crystal, symmetry, system, functional, remark, result
NiIn2SnBi, P3m1, -, hybrid DFT (HSE06), without LO-TO splitting, highest zone-center phonon frequency 198 cm-1
PbGe₅, #8, -, DFT (r2SCAN), -, volume 25.8 Å³/atom
NaMg₂InS₄, #121, -, WC, -, theoretical band gap 2.54 eV
Ga2B4As3Sb3, P3m1, -, MACE-MPA-0 (machine-learned potential), -, elastic constant C44 36.07 GPa; Poisson's ratio (Hill average) 0.302; Vickers hardness (empirical estimate) 6.476 GPa; longitudinal speed of sound in a polycrystal 5.231 km/s; transverse speed of sound in a polycrystal 2.788 km/s; elastic Debye temperature 345.2 K
Hf₂Mn₃Fe, #166, -, PBEsol+SOC, -, net magnetic moment 0.54 μB/atom
Mg2Hg4Se5S, Cm, +0.75% biaxial strain in the (100) plane, SevenNet-l3i5 (machine-learned potential), -, volume 29.1 Å³/atom
SnTi₂Te₆, #162, -, r2SCAN+D3(BJ), -, density 6.205 g/cm³; mean distance to the nearest neighbour 2.798 Å; lattice constant a 6.850 Å; lattice constant c 6.453 Å; mean distance from the Sn site to its 6 nearest neighbours 2.969 Å
Zn5S4Te, P3m1, -3% uniaxial strain along [1-100], DFT (PBEsol), -, volume 20.6 Å³/atom
YZrCu, P4/nmm, -, DFT (r2SCAN), -, density of states within about 0.2 eV of the Fermi level 0.691 states/eV per atom
Mn₆N, #162, (0001) plane strained biaxially by +1.6%, PBEsol+DMFT, -, largest lasting moment of a d shell in the paramagnet 0.630 μB; largest instantaneous moment of a d shell 2.192 μB; mass enhancement of the quasiparticles 1.836
In3Al2P4N, Imm2, -, PET-OMAD-S (machine-learned potential), -, shear modulus (Hill average) 36.44 GPa; Young's modulus (Hill average) 95.42 GPa; Poisson's ratio (Hill average) 0.309; Vickers hardness (empirical estimate) 5.502 GPa; longitudinal speed of sound in a polycrystal 5.554 km/s; transverse speed of sound in a polycrystal 2.918 km/s
MnFe₂Ga₃, #65, -, DFT (r2SCAN), without LO-TO splitting, highest zone-center phonon frequency 325 cm-1
SiSn, #186, (0001) plane strained biaxially by -2%, hybrid DFT (HSE06), -, volume 26.3 Å³/atom
ScAlO₃, #26, -, hybrid DFT (HSE06), -, theoretical band gap 5.44 eV
Ba₂AuO₂I, #166, -, HSEsol, -, theoretical band gap 3.34 eV
ScAlN₂, #115, (001) plane strained biaxially by -1%, WC, -, volume 12.3 Å³/atom